## W monomer on Nb(100)
r²SCAN+rVV10 results
remark: this method missed its lab check on barriers; the program warned about an electronic state
hopping diffusion barrier in the easiest direction: 1.317 eV

## 1:2:6 reaction of gaseous ZrBr4, SiCl4 and H2 yielding one formula unit of solid ZrSi2 plus 4 HBr(g) and 8 HCl(g)
rev-vdW-DF2 results
remark: this method missed its lab check, putting depositions too far uphill
electronic reaction energy: 9.41 eV
reaction free energy with each gas at 1 bar (200 °C): 7.12 eV
reaction free energy with each gas at 1 bar (300 °C): 6.65 eV
reaction free energy with each gas at 1 bar (400 °C): 6.19 eV

## strontium and niobium co-doped HfO2, antipolar orthorhombic phase (Pbca), at 6.25% and 12.5% of cation sites, respectively, stress-free, one quasi-random Hf26Nb4Sr2O64 cell
r²SCAN+rVV10 results
volume per cation site: 33.24 Å³

## glassy Ga2O3, reaction Ga-O + H2S → Ga-SH + H-O of one molecule with one Ga-O bond, at one 1.79 Å bond picked for a low transition state and for a low product, with the attacked Ga bonded to 4 O, and the leaving O to 2 Ga at an angle of 103° to the bond, with the molecule beside it, before it reacts
r²SCAN+rVV10 results
remark: a learned potential made the glass
Bader charge of the attacked Ga: 1.92 e
Bader charge of the leaving O: -1.23 e
Bader charge of the molecule's S: -0.18 e
Bader charge of the transferred H: 0.18 e

## cubic platinum dialuminide in #225, fluorite-type structure, in tension along [221], other stresses relaxed
r²SCAN results
remark: past the first instability in r2SCAN
distance between the Pt-Al neighbours that the load stretches most (at 25% tensile strain): 3.030 Å
distance between the Pt-Al neighbours that the load stretches most (at 27.5% tensile strain): 3.114 Å
distance between the Pt-Al neighbours that the load stretches most (at 30% tensile strain): 3.200 Å
distance between the Pt-Al neighbours that the load stretches most (at 32.5% tensile strain): 3.291 Å

## unfunctionalized TiN(100), ordered monolayer of the carboxylic acid C12H22O2 (R-COOH → RCOO* + ½ H2, R = undec-10-enyl), 3.2 molecules per nm², 2 per cell
r²SCAN+rVV10 on rev-vdW-DF2 geometries results
remark: not checked against measurements
reaction energy per molecule (from the uncoated surface and the gas, negative if favourable): -3.24 eV
work function of the uncoated surface: 2.79 eV

## wurtzite GaN in P63mc, Be on Ga's site next to Mn on Ga's site, charge +1, Cs symmetry, local vibrational mode: the 3rd highest of 3 found about its light atoms, in a phonon gap
r²SCAN results
remark: its lab check passed, but had no case like this
isotope shift of the harmonic wavenumber (¹⁵N in place of ¹⁴N at a nearby N): -6.1 cm-1

## one Mn atom on free-standing pristine graphene, at 2% biaxial tension
rev-vdW-DF2 on r²SCAN+rVV10 geometries results
remark: not checked against measurements; assumes that the spin changes freely
barrier to pass through the sheet from where it lands: 6.89 eV

## bare Ru(0001), one impact of a neutral 15 eV Ar atom, incident along the normal, on a line that passes 0.77 Å from Ru at the top and 1.30 Å from Ru 2.0 Å below the top, slab at 0 K, depths below the host's highest atom, negative above it
r²SCAN molecular dynamics results
remark: one trajectory, not a mean
gain in potential energy (at 1.3 fs): -0.03 eV
gain in potential energy (at 8.9 fs): -0.02 eV
gain in potential energy (at 16.6 fs): 0.15 eV
gain in potential energy (at 24.3 fs): 1.25 eV
gain in potential energy (at 35.2 fs): 10.05 eV
gain in potential energy (at 52.2 fs): 5.39 eV

## reaction MoBr4(g) + 4 SiH3Cl(g) → MoSi2(s) + SiBr4(g) + SiCl4(g) + 6 H2(g)
ωB97M-V with measured sublimation enthalpies and rev-vdW-DF2's formation energy of the solid results
remark: this method missed its lab check
reaction enthalpy at 298 K: -5.15 eV

## CH3 on Si-terminated CoSi2(111) with 5.4 Co atoms per nm² preadsorbed, 1.12 nm² cell
RPBE//rev-vdW-DF2 results
remark: the same calculation in rev-vdW-DF2 missed its lab check on clean surfaces; the program warned about an electronic state
adsorption energy (negative if bound): -1.61 eV
change in adsorption energy from the clean surface (positive if weaker): 0.28 eV

## polar orthorhombic (Pca21) HfO2 with Ca on 6.25% of the cation sites and compensating vacancies on 3.12% of the O sites, clamped to the polar phase's (001) plane at +2% biaxial strain, in its own lowest orientation, one quasi-random Hf30Ca2O62 cell
PBEsol results
remark: not checked against measurements
energy relative to the polar Pca21 film: -17.6 meV per formula unit

## hydroxylated monoclinic HfO2 (-111) facet with 2.3 terminal OH and 2.3 μ-OH groups per nm², C atom (in C8H20N2OTa; bonded to 3 H and C; C-C 1.53 Å; one of 3 alike) of the adsorbed product of the step O-Ta(NtBu)(NEt2)2* + H2O → O-Ta(NtBu)(NEt2)(OH)* + HNEt2 (earlier: Ta(NtBu)(NEt2)3 binds at O-H and loses NEt2 as HNEt2), coverage 0.76 per nm²
r²SCAN ΔSCF on r²SCAN+rVV10 geometries results
remark: not checked against measurements; the product may have lower forms
core-level C 1s binding-energy shift (relative to C bonded to 3 H and C in gaseous Ta(NtBu)(NEt2)3, C-C 1.53 Å): -0.18 eV
initial-state part of the C 1s shift (relative to C bonded to 3 H and C in gaseous Ta(NtBu)(NEt2)3, C-C 1.53 Å): 0.62 eV
final-state (screening) part of the C 1s shift (relative to C bonded to 3 H and C in gaseous Ta(NtBu)(NEt2)3, C-C 1.53 Å): -0.80 eV

## α-PbO2 form of TiO2 co-doped on the Ti sublattice with 1 Dy and 1 Ta per 16 formula units, lowest arrangement found, stress-free, space group P1
r²SCAN+rVV10 results
remark: not checked against measurements; the α-PbO2-type cell's phonons weren't tested
mean bond length of Ti: 1.939 Å
effective coordination number of Ti: 5.4
mean bond length of Ta: 1.980 Å
effective coordination number of Ta: 5.7
mean bond length of Dy: 2.201 Å
effective coordination number of Dy: 5.8

## aqueous [Ce(C6H4O2)2(H2O)4]⁻, distorted dodecahedral, doublet, ligand bound by 4 phenolic O; ligand, in any protonation state: catecholate
ωB97M-V/SMD//B3LYP-D4 with no outer waters results
lowest Wiberg bond order from Ce to the ligand's phenolic O: 0.40
highest Wiberg bond order from Ce to the ligand's phenolic O: 0.60
lowest Wiberg bond order from Ce to water: 0.17
highest Wiberg bond order from Ce to water: 0.23

## an antiparallel bilayer of CdI2-type ZnBr2 on GaSe in AbbA CbA stacking, sites lettered from the bottom, anions in capitals, strained to a common lattice
rev-vdW-DF2 with spin-orbit coupling results
remark: not checked against measurements
valence band maximum relative to the vacuum above (at 0.21 of the way from Γ to K): -5.862 eV
share of the valence band maximum on layer 1 from the bottom: 94 %
share of the valence band maximum on layer 2 from the bottom: 6 %
conduction band minimum relative to the vacuum above (at Γ): -4.079 eV
share of the conduction band minimum on layer 1 from the bottom: 74 %
share of the conduction band minimum on layer 2 from the bottom: 26 %

## silicon, nearest-neighbor S_Si–Se_Si pair, net spin 0 μB at charge +2 and 1 μB at charge +1
DD-r²SCAN results
remark: such barriers missed their lab check, and real ones can be far lower
Marcus capture barrier (electron capture at charge +2): 1.80 eV

## bare In0.5Ga0.5As(110), surface Ga atom (bonded to 3 As, and to N of the adsorbate; 0.5 Å below the adsorbate-free surface's top heavy atom) beside intact adsorbed pyridine, coverage 0.69 per nm²
PBEsol ΔSCF on r²SCAN+rVV10 geometries results
remark: its lab check passed, but had no case like this; the alloy is an ordered stand-in
core-level Ga 2p3/2 binding-energy shift (relative to the substrate's own line): 0.04 eV

## fluorinated bixbyite In2O3(111), F areal density 3.4 × 10¹⁴ cm⁻², ligand transfer F* + Al(CH3)3 → CH3* + AlF(CH3)2, which hands CH3 to a top In atom (originally bonded to 3 O and 3 F), 1.78 nm² cell
r²SCAN+rVV10 results
remark: the reagent may bind far more strongly at the surface's O
zero-point correction to the activation barrier (from the adsorbed state): 0.03 eV
zero-point correction to the adsorption energy before reaction: 0.03 eV

## hydroxylated anatase TiO2(001), with 4.7 terminal OH per nm², surface Ti atom (bonded to 4 O, and to O of the adsorbate; 1.5 Å below the adsorbate-free surface's top heavy atom) beside reacted butanal (turned into C4H9O2 (with OH from the slab, on Ti)), coverage 0.78 per nm²
r²SCAN ΔSCF on r²SCAN+rVV10 geometries results
remark: the real surface's full reconstruction is left out; its calibration, in a metal, may not carry over; other products may be lower; less sure for a transition metal in a compound
core-level Ti 2p3/2 binding energy (from the vacuum level of the adsorbate-free surface, calibrated to one measured line): 463.13 eV

## gas-phase ligand exchange NbH3Cp2 + Al(CH3)3 → NbH3(CH3)Cp + Al(CH3)2Cp
r²SCAN-D4//ωB97X-D3(BJ) results
remark: not checked against measurements
reaction enthalpy at 298 K: 205.2 kJ/mol

## splitting of surface-bound N2H4 into 2 surface-bound NH2 fragments on molybdenum(321) with a pre-existing chlorine coverage of 7.2 atoms per nm², 1.11 nm² cell
rev-vdW-DF2 results
remark: this method missed its lab check on clean surfaces' barriers
activation barrier from the adsorbed reactant: 0.54 eV
reverse activation barrier from the separately adsorbed products: 3.21 eV
energy of the transition state less that on the clean surface, both relative to the gas: 0.47 eV

## N-modified Cu(110) (11.2 N nm⁻² added to the bare surface), recoil ejection of N from the surface, kick along the outward normal to the N atom, which has 4 N-Cu bonds to the surface and is outermost, 0.72 nm² cell at 0 K
r²SCAN molecular dynamics results
remark: this method missed its lab check on differences between elements' cohesive energies
threshold recoil energy: 6.01 eV
ratio of the threshold recoil energy to the frozen-atom removal energy: 1.09

## bare hexagonal La2O3(0001), ordered monolayer of the thiol C6H6S (R-SH → RS* + H*, R = phenyl, H* on a surface anion), 2.99 molecules per nm², 2 per cell
rev-vdW-DF2 results
remark: not checked against measurements; includes a rearrangement of the surface
reaction energy per molecule (from the uncoated surface and the gas, negative if favourable): -1.53 eV
reaction energy per area (from the uncoated surface and the gas, negative if favourable): -4.6 eV/nm²